C$_{10}$H$_{8}$N$_{2}$O$_{6}$V$_{2}$Zn in P$\bar{1}$, triclinic was studied in r²SCAN+rVV10, where its dE_g/dP equals -104 meV/GPa, its theoretical change in band gap per unit volumetric strain equals 2.26 eV, its theoretical a$_{V}$ (lowest direct gap) equals 2.14 eV and its bulk modulus −V(∂P/∂V) equals 21.8 GPa.